Calculated properties

## LaCu2P2 (I4/mmm, No. 139)
HISS results
electronic density of states near the Fermi level (within about 0.2 eV): 0.251 states/eV per atom

## FeZn2 (Cmcm, No. 63), (001) facet, 10.5 Å thick film
r2SCAN+rVV10 results
electronic density of states near the Fermi level (within about 0.2 eV): 0.469 states/eV per atom
largest atomic spin magnetic moment: 3.009 Bohr magnetons

## Ga2Sn2Bi (P4/mbm, No. 127)
r2SCAN+SOC results
electronic density of states near the Fermi level (within about 0.2 eV): 0.408 states/eV per atom

## TiAuAl (P63/mmc), (11-20) surface, 6.6 Å film
DFT-LDA results
electronic density of states near the Fermi level (within about 0.2 eV): 1.023 states/eV per atom